First-principles data

ZnSiS3 (Cc), (010) surface, 11.1 Å film; PBEsol; ⟨d_NN⟩: 2.117 Å; separation of the film's two opposite outermost atomic planes: 9.672 Å; separation of the closest pair of atoms: 2.025 Å
half-Heusler NbFeSb, Nb(Sb)^× center, pure-element reservoirs, 24-atom supercell; PBEsol; formation energy: 2.63 eV
ZrTi3N4Cl4 (Cmm2); PBE+D3(BJ); theoretical band gap E_g: 0.82 eV
magnesium zinc oxide Mg5ZnO6 (P31m, No. 157); PBE; lattice parameter a: 5.720 Å; c: 5.163 Å